Computed values

Within r²SCAN, an O atom (bonded to 1 In, 1 Ga and 2 Zn; 2.41 Å from the defect) at an O vacancy holding two H (charge 0; as two H on metals; the missing O was bonded to 1 In and 2 Ga; nearest metals Ga at 1.6 Å, In at 2.2 Å, Ga at 2.5 Å, Zn at 2.9 Å and Ga at 3.6 Å) in amorphous InGaZnO4 of low density (5.53 g/cm³) (remark: such values missed their lab check; a learned potential made the glass) is found to have a ¹⁷O C_Q of -2.30 MHz and an electric field gradient asymmetry parameter of 0.42.